Simulation summary

FHK₂ [P4/mmm, no. 123] by r2SCAN+rVV10 → volume per atom 19.7 A^3/atom
β-AlNi, pair: Al Ni by PET-OMATPES, in a cluster expansion on structures that the potential relaxed and DFT didn't (remark: or higher) → disordering temperature T_dis (MLIP-CE) 4000 K, complete disordering temperature (MLIP-based cluster expansion) 4000 K